{"compound": "Li2BeCl4", "space_group": "R-3", "method": "r2SCAN0", "calculated minimum direct band gap [eV]": 8.47, "crystallographic density Dx [g/cm3]": 1.73, "energy above the convex hull of competing phases [meV per atom]": 23}
{"compound": "TaScO₃", "space_group": "C2, No. 5", "system": "spin polarization neglected", "method": "r2SCAN+U", "calculated minimum direct band gap [eV]": 0.57}
{"compound": "InZr2SiN5", "space_group": "C2/c", "method": "r2SCAN meta-GGA", "calculated minimum direct band gap [eV]": 2.34}
{"compound": "In₂FeMnO₆", "space_group": "P2₁/c, No. 14", "method": "HSE06 hybrid DFT", "calculated minimum direct band gap [eV]": 2.37}
{"compound": "Sc₃FeMn₂ZnNa₃O₁₀", "space_group": "Cm, No. 8", "method": "HSE06 hybrid DFT", "calculated minimum direct band gap [eV]": 1.61}
{"compound": "RbNaN₂O₆", "space_group": "I4̄2d, No. 122", "method": "HSE06 hybrid DFT", "calculated minimum direct band gap [eV]": 5.47}
{"compound": "Mg3RuO5", "space_group": "Cmcm", "method": "r2SCAN meta-GGA", "calculated minimum direct band gap [eV]": 0.50}
{"compound": "Tc₄Ti₄Sr₇BaO₂₄", "space_group": "P4/mmm, No. 123", "method": "HSE06 hybrid DFT", "calculated minimum direct band gap [eV]": 2.69}
{"compound": "ZrInMgN₃", "space_group": "Pmma, No. 51", "method": "r2SCAN meta-GGA", "calculated minimum direct band gap [eV]": 0.97}
{"compound": "V₃GaO₆", "space_group": "Ia3̄, No. 206", "method": "r2SCAN+U", "calculated minimum direct band gap [eV]": 0.88}
{"compound": "RuFe₁₇Cu₁₂O₄₀", "space_group": "C2/m, No. 12", "method": "r2SCAN meta-GGA", "calculated minimum direct band gap [eV]": 0.14}
{"compound": "WIr₂O₆", "space_group": "Pbcn, No. 60", "method": "B3LYP", "calculated minimum direct band gap [eV]": 1.89, "calculated energy gap including spin-orbit interaction [eV]": 1.69, "crystallographic density Dx [g/cm3]": 11.08, "energy above the convex hull of competing phases [meV per atom]": 97}